Calculated properties

With r2SCAN meta-GGA, we obtain for RuAl in Pm-3m (in biaxial tension in (111), equal strains in the plane, free along its normal) (remark: run without spin, though a magnetic state lies lower at the highest stress) a length of the most stretched Ru–Al bond at 0% biaxial strain of 2.582 angstrom, a length of the most stretched Ru–Al bond at 0.8% biaxial strain of 2.599 angstrom, a length of the most stretched Ru–Al bond at 2% biaxial strain of 2.624 angstrom, a length of the most stretched Ru–Al bond at 4% biaxial strain of 2.668 angstrom, a length of the most stretched Ru–Al bond at 6% biaxial strain of 2.712 angstrom and a length of the most stretched Ru–Al bond at 8% biaxial strain of 2.757 angstrom.